DFT results

With DFT (PBEsol), we obtain for NiAuPt4Co2 (P4mm) a DOS within ~0.2 eV of E_F of 1.138 states/eV per atom, a spin polarization ratio near the Fermi energy of -55.61 % and a maximum atom-resolved spin moment of 1.942 μB. With rev-vdW-DF2, we obtain for Bi2Fe (I4/mcm) (90° magnetic spiral) a net magnetic moment μ of 0.00 μ_B/atom. With HSE06+D3, we obtain for C6H18SSi2 (C2/c) a shortest H–X distance (X in the first shell) of 1.090 Å and a longest H–X distance (X = first-shell neighbor) of 1.093 Å. With DFT (PBEsol), we obtain for BiSn2SbTe5 (P1) (P1-ordered, unlike-pair fraction 67%) a reflectance at 589 nm of 68.19 %, a real part of the complex refractive index at 589 nm of 3.305, an imaginary part of the refractive index at 589 nm of 4.798, a real part of the complex refractive index at 193 nm of 1.457 and an imaginary part of the refractive index at 193 nm of 1.873. With OFR2, we obtain for TiZrSe2Te2 (P-3m1) (remark: doubtful: it includes the strain energy of another functional's geometry) a formation energy of -1.06 eV atom⁻¹. With r2SCAN meta-GGA, we obtain for Co2Se3 (P21/m) a DOS within ~0.2 eV of E_F of 0.364 states/eV per atom. Calculations on Zn6S3Se2Te (R3m) with r2SCAN meta-GGA yield an effective mass of electrons of 0.16 mₑ. Calculations on SnZnCl6 (P312) with MACE-MPA-0 (machine-learned potential) yield a formation energy of -1.00 eV atom⁻¹. Calculations on AlRhMnNb (F-43m) with r2SCAN meta-GGA yield a bulk elastic modulus of 223 GPa. Calculations on Co2Ir6Ni (Fmmm) with PET-OMat-S (machine-learned potential) (remark: without LO-TO splitting) yield a top zone-centre optical mode of 248 1/cm. Calculations on Mn3Sn2Se2 (R-3m) (no spin) with MS0 yield a DOS within ~0.4 eV of E_F of 0.695 states/eV per atom. Calculations on AlB2-type NbB2 (+1.5% [11-20]/[0001] shear strain) with optPBE-vdW yield a reflectance at 589 nm of 73.67 %, a real part of the complex refractive index at 589 nm of 1.751, an imaginary part of the refractive index at 589 nm of 4.362, a real part of the complex refractive index at 193 nm of 2.389 and an imaginary part of the refractive index at 193 nm of 2.328. With HSE06 hybrid DFT, we obtain for Pd2TiO6 (P-31m) a computed E_gap of 2.19 eV. Calculations on InVHf2 (P4/mmm) with r²SCAN+rVV10 yield a cell volume per atom of 19.5 Å³ per atom. Calculations on Pb2P2O7 (C2/m) with MACE-MPA-0 (machine-learned potential) (remark: without LO-TO splitting) yield a top zone-centre optical mode of 1009 1/cm. Calculations on RhMo3V4 (P4/mmm) with r2SCAN meta-GGA (remark: doubtful: two programs disagree under PBEsol) yield a real part of the complex refractive index at 589 nm of 3.263, an imaginary part of the refractive index at 589 nm of 4.162 and an imaginary part of the refractive index at 193 nm of 2.856. With GFN1-xTB (tight binding), we obtain for Mo3S4Se2 (Cm) (P = 4 GPa) (remark: doubtful) an effective mass of electrons of 1.06 mₑ. With PET-MAD-S 1.6+D3(BJ) (machine-learned potential), we obtain for Ti2ZrHfS4Se4 (C2/m) (P = 4 GPa) a cell volume per atom of 20.2 Å³ per atom. With HSE06+D3, we obtain for C6H6AlIO2 (P-1) (remark: doubtful) an effective mass of electrons of 4.58 mₑ. Calculations on Ge6Si5C3 (Cm) (P = 4 GPa) with PET-OMAD-S (machine-learned potential) yield a cell volume per atom of 15.9 Å³ per atom. In experiments on unstrained Ni3P (I-4), the band gap is 0 eV (a metal, no gap). Calculations on Ni3P (I-4) (+2.4% uniaxial strain along [001]) with DFT (PBEsol) yield a computed E_gap of 0.00 eV. With PET-OMat-S (machine-learned potential), we obtain for Li10SiP2Se12 (P42mc) ([100] axis strained uniaxially by -1%) an E_strained − E_unstrained of 0.182 meV per atom and a σ_uniaxial (tensile > 0) of -0.257 GPa. With HSE06 hybrid DFT, we obtain for Fe3SrBa2O9 (P-3m1) a net magnetic moment μ of 0.80 μ_B/atom. Calculations on V5CuSi2 (P-4m2) with DFT (PBEsol) yield a computed E_gap of 0.00 eV. Calculations on Al4Cr (I4/m) with PBEsol+SOC yield a DOS within ~0.2 eV of E_F of 0.465 states/eV per atom, a maximum atom-resolved spin moment of 0.441 μB and a maximum magnitude of the site-projected orbital moment of 0.006 μB. Calculations on Heusler Fe2MnSi (+1% (001) biaxial strain) with HSE06 hybrid DFT yield a DOS within ~0.2 eV of E_F of 0.386 states/eV per atom, a spin polarization ratio near the Fermi energy of -19.46 % and a maximum atom-resolved spin moment of 3.010 μB. With r²SCAN+D3(BJ)-ATM, we obtain for C6HF5O (Cc) ([100] axis strained uniaxially by -2%) an effective mass of electrons of 0.65 mₑ. Calculations on ZnPb4S5 (R-3m) with HSE06 hybrid DFT yield a cell volume per atom of 24.3 Å³ per atom. With SCAN, we obtain for BiY (Pm-3m) (lattice parameters set to ScBi values) (remark: doubtful) a Fermi velocity averaged over the Fermi surface of 3.609 10⁵ m/s. With r²SCAN+D3(BJ), we obtain for C8H6N2S6 (P21/c) (at 0.5 GPa) a harmonic mean of the directional hole effective masses of 1.012 mₑ. With r2SCAN meta-GGA, we obtain for Ir3PtZr2Si4 (P-4m2) (lattice parameters set to Zr2PtNi3Si4 values) an average nearest-neighbour interatomic distance of 2.384 Å and a mean radius of the first coordination shell around the iridium site of 2.281 Å. Calculations on V5Te4 (I4/m) (P = 6 GPa) with PET-OMat-S (machine-learned potential) yield a cell volume per atom of 18.9 Å³ per atom.